Calculated properties

When Ni substituting for Fe in Sc2FePt (Fm-3m) (1 in 8) is calculated with HSE06 hybrid DFT (remark: doubtful: it includes the strain energy of another functional's geometry), the substitution energy is -3.32 eV.
When a Pb_Sn center in tetragonal Ga2MgN4Sn (I-42m, No. 121) (1 of 4 replaced) is calculated with r2SCAN meta-GGA, the substitution energy is 1.95 eV.
When a Ge_B center in rhombohedral B2O6Sr3 (R-3c, No. 167) (1 of 8 replaced) is calculated with rev-vdW-DF2 (remark: doubtful: it includes the strain energy of another functional's geometry), the substitution energy is 4.32 eV.
When a vanadium dopant on a manganese site (site 1 of 2) in monoclinic CuMgMn3O8 (C2/m, No. 12) (1 of 6 replaced) is calculated with DFT (PBEsol) (remark: doubtful), the substitution energy is -1.89 eV.
When a Sn_Ge center in tetragonal Ge2LaPd4 (P4_2/mnm, No. 136) (1 of 8 replaced) is calculated with r2SCAN meta-GGA, the substitution energy is 0.32 eV.
We ran PBEsol+D3 on Si substituting for Al (site 2 of 2) in Ga3Al2P2As3 (Cm) (1 in 6) (remark: doubtful: it includes the strain energy of another functional's geometry) and found that its substitution energy is 1.57 eV.
When a Ge_Si center in B20 nickel monosilicide (1 of 16 replaced) is calculated with DFT-LDA (remark: doubtful: it includes the strain energy of another functional's geometry), the substitution energy is 0.72 eV.
When Cu substituting for Ag (site 3 of 3) in Ag6Zn6Sn (C2/m) (1 in 12) is calculated with DFT (PBEsol), the substitution energy is 0.28 eV.
We ran rev-vdW-DF2 on a Cl_Te center in trigonal IrLa6Te2 (P31m, No. 157) (1 of 6 replaced) (remark: doubtful: it includes the strain energy of another functional's geometry) and found that its substitution energy is 0.27 eV.
When Sn substituting for Si (site 2 of 2) in MgBeSi2As4 (I-4) (1 in 16) is calculated with DFT (PBEsol), the substitution energy is 0.02 eV.
We ran SevenNet-l3i5 (machine-learned potential) on a Sb_As center (site 4 of 6) in monoclinic As2Ba (Pc, No. 7) (1 of 24 replaced) and found that its substitution energy is 0.11 eV.
We ran DFT (PBEsol) on Sr substituting for La in MgLa2GeO6 (R-3) (1 in 6) and found that its substitution energy is 3.52 eV.